First-principles data

HSE predicts that an O atom (bonded to 1 Si at 1.62 Å and 1 Hf at 1.98 Å with an angle of 139°; bonded to the added Hf; 2.4 Å into the amorphous SiO2 from the interface) at interstitial Hf (charge 0; 1.1 Å into the amorphous SiO2 from the interface) in a stack of amorphous SiO2 with a monoclinic HfO2(001) overlayer (remark: one small model of the interface; includes a wider rearrangement of the stack; atoms move off their sites) has an intrinsic-atomic-orbital (IAO) charge of O (ground state) of -0.81 e.

PBEsol on r²SCAN+rVV10 geometries predicts that the 4-cation-layer unsupported (112) slab of anatase TiO2 (space group I41/amd) (adsorbate-free) (remark: not checked against measurements; these methods wrongly put other TiO2 phases below rutile) has an energy relative to the bulk rutile (P42/mnm) phase of 330.5 meV per cation and an energy of the crystal that it was cut from relative to the bulk rutile (P42/mnm) phase of -63.4 meV per cation.